Simulation summary

Q: What does r2SCAN+rVV10 give for the reaction SiHCl3(g) → SiHCl2* + Cl* (dissociative adsorption; SiHCl2 goes to the Ge atom and Cl to the B atom) at the two atoms of one dimer (bare Ge and bare B) on 2×1-reconstructed Ge(001), otherwise H-terminated (2.56 nm² cell)?
A: The d(Si–Ge) at the TS (bond formed) is 2.79 angstrom, the d(Cl–B) at the TS (bond formed) is 1.97 angstrom, the R(Si-Cl) in the transition-state geometry, bond broken is 2.28 angstrom and the lower bound on the TS imaginary frequency is 28 cm^-1.

Task: estimate the r2SCAN+rVV10 result for the reaction Si3H8(g) → Si3H7* + H* (dissociative adsorption) at neighbouring atoms of two dimers in one row (bare Ge and bare Ge) on clean germanium (001) surface with a 2×1 reconstruction (2.56 nm² cell).
Answer: d(Si–Ge) at the TS (bond formed) 2.80 angstrom, d(H–Ge) at the TS (bond formed) 1.94 angstrom, R(Si-H) in the transition-state geometry, bond broken 1.67 angstrom and lower bound on the TS imaginary frequency 155 cm^-1